Simulation summary

[B2GP-PLYP-D3(BJ)//ωB97X-D3(BJ)] the gas-phase dissociation SiOCl(OH) → SiO(OH) + Cl (remark: not checked against measurements): bond dissociation energy D_0 = 4.42 eV
[r2SCAN+rVV10] bare (100)-oriented MgO substrate, etch step CH3Cl(g) → CH3 (on 1 O) + Cl (on 1 Mg) (CH3Cl breaking its C-Cl bond), 1.41 nm² cell: zero-point contribution to the activation barrier measured from the adsorbed reactant = -0.03 eV, ZPE correction to the transition-state energy relative to the separated reactants = -0.02 eV, zero-point vibrational energy (ZPVE) correction to the pre-reaction adsorption energy = 0.02 eV, ZPE correction to the reaction energy (separated reactants → product) = 0.05 eV
[optB88-vdW//r2SCAN+rVV10] OH-terminated amorphous TiO2 (4.1 OH nm⁻²), reaction C6H6N* + H2O → aniline + OH* at a full inhibitor layer of aniline (bound by aniline + OH* → C6H6N* + H2O; 2.7 per nm²), 1.46 nm² cell (remark: r2SCAN+rVV10 missed its lab check on layers' densities and losses; one patch of a glass that a learned potential made): ΔE_rxn (separated reactants → adsorbed products) = -1.05 eV, reaction energy to the fully separated products, referenced to the separated reactants = -0.06 eV, ΔE_des (gaseous product) = 0.99 eV
[PW6B95-D3(BJ)//ωB97X-D3(BJ)] gas-phase conversion of Al(CH3)2Cl to Al(HCOO)(CH3)Cl via protonolysis by HCOOH with release of CH4: enthalpy of reaction at 298 K = -205.5 kJ/mol